{"formula": "cubic CoNbO₆Sr₂", "sg": "No. 225", "case": "substitutional zinc impurity at the cobalt site (Zn_Co), 1/4 substitution", "xc": "r2SCAN", "remark": "doubtful: the cells may be in different spin or electronic states, so their differences needn't come from the stated change", "substitution energy [eV]": 2.46}
{"formula": "PdCr2Te4", "sg": "I41/amd", "case": "Mn substituting for Cr, 1 in 8", "xc": "r2SCAN", "substitution energy [eV]": -0.25}
{"formula": "rhombohedral Mo₅Ti₂", "sg": "No. 166", "case": "substitutional vanadium impurity at the molybdenum site (site 2 of 3), 1/20 substitution", "xc": "r2SCAN", "substitution energy [eV]": 0.21}
{"formula": "tetragonal N₂ScZr", "sg": "No. 123", "case": "substitutional molybdenum impurity at the scandium site (Mo_Sc), 1/8 substitution", "xc": "rMS-RPBEl", "remark": "doubtful: it includes the strain energy of another functional's geometry", "substitution energy [eV]": 3.59}
{"formula": "Cd7S6Se", "sg": "P1", "case": "Hg substituting for Cd (site 4 of 7), 1 in 14", "xc": "r2SCAN", "substitution energy [eV]": 1.21}
{"formula": "Y2Ga2Se", "sg": "R-3m", "case": "S substituting for Se, 1 in 7", "xc": "r²SCAN+SOC", "remark": "doubtful: it includes the strain energy of another functional's geometry", "substitution energy [eV]": -0.29}
{"formula": "double perovskite Ba₂LuO₆Ta", "case": "substitutional molybdenum impurity at the tantalum site (Mo_Ta), 1/4 substitution", "xc": "HSE06", "remark": "doubtful: it includes the strain energy of another functional's geometry", "substitution energy [eV]": 4.20}
{"formula": "tetragonal B₄NiY", "sg": "No. 139", "case": "substitutional aluminum impurity at the boron site (Al_B) (3-fold site), 1/16 substitution", "xc": "r2SCAN", "substitution energy [eV]": 2.66}
{"formula": "HfSnS2Se2", "sg": "C2", "case": "P substituting for S (3-fold site), 1 in 8", "xc": "HSE06", "remark": "doubtful: it includes the strain energy of another functional's geometry", "substitution energy [eV]": 1.98}
{"formula": "hexagonal Ga₂S₃", "case": "substitutional tellurium impurity at the gallium site (Te_Ga) (site 1 of 2), 1/12 substitution", "xc": "HSE06", "remark": "doubtful: it includes the strain energy of another functional's geometry", "substitution energy [eV]": 3.48}
{"formula": "Pd3Ni3GeSi5", "sg": "P4mm", "case": "Fe substituting for Ni (site 2 of 3), 1 in 12", "xc": "r2SCAN", "substitution energy [eV]": 0.30}
{"formula": "Sc4HfRu", "sg": "P4/mmm", "case": "W substituting for Sc (13-fold site), 1 in 16", "xc": "MACE-MPA-0 (machine-learned potential)", "substitution energy [eV]": 1.59}